Computed values

RuH(PF3) adsorbed on Al-terminated RuAl(100) was studied in rev-vdW-DF2, where its shortest bond from adsorbate Ru to surface Al equals 2.41 Å, its shortest bond from adsorbate Ru to surface Ru equals 2.88 Å, its Ru-P bond length within the adsorbate equals 2.18 Å, its longest F-P bond length within the adsorbate equals 1.60 Å and its Ru-H bond length within the adsorbate equals 1.64 Å.